First-principles data

Task: estimate the HSE06 hybrid DFT result for an As vacancy near the interface of Al2O3 on As-terminated In0.5Ga0.5As(001) (6.8 Å into the In0.5Ga0.5As from interface 1, the upper As-terminated (001) face of In0.5Ga0.5As against Al2O3, at a site bonded to 2 Ga + 2 In) (remark: one site in one model).
Answer: net spin moment, q = -1 0.00 μ_B and min. Ga-In distance across vacancy (charge state -1) 2.86 angstrom

Q: What does HSE06 hybrid DFT give for interstitial H near the Al$_2$SiO$_5$/GaN(0001) interface (z = 0.3 Å into the GaN from interface 2, GaN N face (000-1) against Al$_2$SiO$_5$, coordination 1 N (q = +1) and 1 Si (q = -1)) (remark: one site in one model)?
A: The net spin moment, q = +1 is 0.00 μ_B, the H–N bond length, the shortest bond of the H atom, in charge state +1 is 1.013 angstrom and the intrinsic atomic orbital (IAO) partial charge of H in charge state +1 is 0.28 e.

Q: What does HSE06 hybrid DFT give for interstitial O near the interface of monoclinic HfO2(001) on amorphous SiO2 (2.2 Å into the monoclinic HfO2 from interface 1, bonded to 2 Hf + 1 O at charge +2, bonded to 2 Hf + 1 Si at charge -2) (remark: one site in one model; the defect moves or rebonds away from this site)?
A: The net spin moment, q = 0 is 0.00 μ_B, the O–Si bond length, the shortest bond of the O atom, in charge state 0 is 1.898 angstrom and the intrinsic atomic orbital (IAO) partial charge of O in charge state 0 is -0.78 e.

Task: estimate the HSE06 hybrid DFT result for a Si vacancy near the interface of Al2O3 on Si(001) (0.4 Å into the Si from interface 2, the lower (001) face of Si against Al2O3, at a site bonded to 2 O + 2 Si) (remark: one site in one model).
Answer: net spin moment, q = 0 0.00 μ_B and min. O-Si distance across vacancy (charge state 0) 1.75 angstrom